DFT results

DFT-HSE06 gives a copper-for-silicon substitution in disilicon dinitride oxide (Cmc2$_{1}$, #36) (overall spin moment 2 μB when the defect charge is -1, 1 μB when it is -2) (remark: such values missed their lab check) a Franck–Condon relaxation energy in charge state -1 after a vertical transition from charge state -2 of 0.69 eV, a S$_{HR}$ in charge state -1, from the geometry of charge state -2 of 10, an effective phonon energy at charge -1, -1/-2 configuration coordinate of 52 meV, a Franck–Condon relaxation energy in charge state -2 after a vertical transition from charge state -1 of 0.71 eV, a S$_{HR}$ in charge state -2, from the geometry of charge state -1 of 11 and an effective phonon energy at charge -2, -1/-2 configuration coordinate of 52 meV.

LAK on r2SCAN geometries gives an In atom (bonded to 5 O at 2.11 to 2.28 Å) in In-Zn-O in the amorphous phase (In:Zn at. ratio 5:1) (defect-free quenched configuration #4) (remark: such values missed their lab check, which had only other elements; a learned potential made the glass) a ¹¹⁵In quadrupole coupling C_Q (eQV_zz/h) of 302 MHz.

PBEsol on HSE06 geometries predicts that a complex of a silicon-for-gallium substitution and a gallium-site vacancy in gallium(III) arsenide (charge -1, spin 1/2, about C1 symmetry, nucleus: As with 3 Ga at 2.45 Å, with the most spin) (remark: rough, as it's sensitive to the k-mesh) has a ⁷⁵As NQCC of 33.3 MHz.

PBEsol on r2SCAN geometries predicts that Mg migration by the vacancy mechanism in AuAl2 (Fm-3m) (on Al's site, paired with a vacancy of Al) (remark: not checked against measurements) has a solute–vacancy binding energy (positive = attractive) of 0.09 eV.